Calculated properties

r2SCAN meta-GGA predicts that O7SrW2 [P2_1/c] has a density of 5.31 g cm⁻³, a formation energy with respect to competing phases of 92 meV atom⁻¹ and an E_coh of 6.33 eV atom⁻¹.

r2SCAN meta-GGA gives CCsTe2V2 [P4/mmm] a bulk elastic modulus of 47 GPa.

When LaSi (Pnma) is measured, the density is 5.43 g/cm³ (X-ray). r2SCAN meta-GGA gives LaSi [Cmcm] a density of 5.37 g cm⁻³, an E_coh of 5.11 eV atom⁻¹ and a total DOS at the Fermi energy of 0.702 per eV per atom.

r²SCAN+U predicts that CuFeO5Y2 [Pmn2_1] has a bulk elastic modulus of 143 GPa.

r2SCAN meta-GGA predicts that CaGe2InRu [P4/nmm] has an average volume per atom of 21 Å³/atom.

r2SCAN meta-GGA predicts that AgNbO3 [Fd-3m] has a formation enthalpy of -2.0 eV atom⁻¹.

r2SCAN meta-GGA predicts that SrScO [P2/m] has a density of 3.09 g cm⁻³, a formation energy with respect to competing phases of 67 meV atom⁻¹, an E_coh of 4.96 eV atom⁻¹ and a total DOS at the Fermi energy of 0.54 per eV per atom.

r2SCAN meta-GGA predicts that Hf2Ti6MnB18 [R-3m] has a density of 6.22 g cm⁻³, a formation energy with respect to competing phases of 41 meV atom⁻¹, an E_coh of 6.74 eV atom⁻¹ and a total DOS at the Fermi energy of 0.13 per eV per atom.

HSE06 hybrid DFT predicts that Mn3Te4Zn [P4/nmm] has a calculated Eg of 1.4 eV.

r2SCAN meta-GGA predicts that Co3FeIrTh [P-6m2] has a highest magnetic moment on any atom of 2.93 Bohr magnetons, a magnetization of 1.01 T, a magnitude of the spin polarisation P at the Fermi energy of 74 % and a magnetic energy difference ΔE = E_other − EFM (lowest-energy other order) of 64 meV per magnetic atom.

As measured, Cr2CuO4 (spinel) has a Curie-Weiss temperature of -600 K. HSE06 fit to orders predicts that tetragonal Cr2CuO4 [I4_1/amd] (transition: Curie) has a Weiss temperature θ from exchange constants fitted to HSE06 spin-configuration energies of -294 K.

HSE06 hybrid DFT gives NaTi2Ge2NOF18 [P21] a calculated Eg of 5.6 eV.

r2SCAN meta-GGA predicts that InO3W [P-1] (no spin) has a density of 8.66 g cm⁻³ and an E_coh of 5.60 eV atom⁻¹.

r²SCAN+rVV10 gives GaSnTe [R-3m] an average volume per atom of 32 Å³/atom.

r2SCAN meta-GGA predicts that N3WY [Pnma] (no spin) has a calculated Eg^dir of 2.44 eV.

r²SCAN+U predicts that Mn3O9TcTi2 [P3c1] has a calculated Eg of 1.8 eV.